Task: estimate the r²SCAN result for HfMo5CN5 (P3m1).
Answer: a 2.893 Å, c-axis length 17.12 Å, ρ_calc 9.908 g/cm3, ⟨dNN⟩ 2.184 Å, distance from carbon to the closest atom in its first coordination shell 2.167 Å and first-shell C bond distance (max.) 2.196 Å